Computed values

With PET-OMat-S (machine-learned potential), we obtain for monoclinic Mn3Al9Ga [Cm] (two solute atoms near each other) a pair interaction energy (negative = attractive) of -0.019 eV.
With LDA, we obtain for triclinic Sr3Hf3HO8 [P1] (two solute atoms near each other) (remark: doubtful: it includes the strain energy of another functional's geometry) a pair interaction energy (negative = attractive) of -0.760 eV.
With PBEsol, we obtain for triclinic Sr4Zn3SF13 [P1] (large pair separation) (remark: doubtful: the reference from which the result counts may be unsound) a pair interaction energy (negative = attractive) of -0.847 eV.
Calculations on In8BiAs9 [Cm] (middle pair) with SevenNet-0+D3(BJ) (machine-learned potential) yield a pair interaction energy (negative = attractive) of -0.032 eV.
With WC, we obtain for triclinic Pb6SbSnS8 [P1] (large pair separation) (remark: doubtful: it includes the strain energy of another functional's geometry) a pair interaction energy (negative = attractive) of 0.157 eV.
Calculations on Ga4Al4ON7 [Cm] (far pair) with r²SCAN (remark: doubtful) yield a pair interaction energy (negative = attractive) of 0.233 eV.
Calculations on tetragonal CdMo11Ir4 [I4_1/amd] (large pair separation) with PBEsol (remark: doubtful) yield a pair interaction energy (negative = attractive) of 0.651 eV.
With HSE06, we obtain for Ca6GaAu7 [P1] (far pair) (remark: doubtful: it includes the strain energy of another functional's geometry) a pair interaction energy (negative = attractive) of -0.214 eV.
With PBEsol, we obtain for monoclinic Ta6SbAs8P3 [Cm] (large pair separation) (remark: doubtful: the reference from which the result counts may be unsound) a pair interaction energy (negative = attractive) of -0.012 eV.
Calculations on orthorhombic Ge3Ga2Si31 [Fmm2] (large pair separation) with SevenNet-l3i5 (machine-learned potential) yield a pair interaction energy (negative = attractive) of 0.067 eV.
With r²SCAN, we obtain for Zr6N7Br [R3] (middle pair) (remark: doubtful: the cells may differ in a second way, such as a distortion that only some of them made, so their differences needn't come from the stated change) a pair interaction energy (negative = attractive) of -3.936 eV.
With r2SCAN+D4, we obtain for monoclinic CdIn7Se8 [Cm] (large pair separation) a pair interaction energy (negative = attractive) of -0.013 eV.
Calculations on triclinic Ba3Ti3PO8 [P1] (large pair separation) with vdW-DF3-opt2 (remark: doubtful: it includes the strain energy of another functional's geometry) yield a pair interaction energy (negative = attractive) of -0.972 eV.
Calculations on monoclinic Ta9Re2Si16 [C2] (middle dopant pair) with vdW-DF2 (remark: doubtful: it includes the strain energy of another functional's geometry) yield a pair interaction energy (negative = attractive) of -0.897 eV.
With MACE-MPA-0 (machine-learned potential), we obtain for Ru8PbB9 [R3m] (far pair) (remark: doubtful: the cell, or its vacuum, may be too small for this result) a pair interaction energy (negative = attractive) of 0.424 eV.
With LDA, we obtain for triclinic NaSc7C6 [P1] (middle dopant pair) (remark: doubtful: it includes the strain energy of another functional's geometry) a pair interaction energy (negative = attractive) of 0.275 eV.